Compound	Space group	Method	Formation energy [eV/atom]
HfTi2Ni2	C2/m	r²SCAN	-0.3
BaY4Au4	Immm	r²SCAN	-0.8
CaNi2O4	Pbcm	HSE	-1.6
orthorhombic gadolinium scandate	-	r²SCAN	-3.8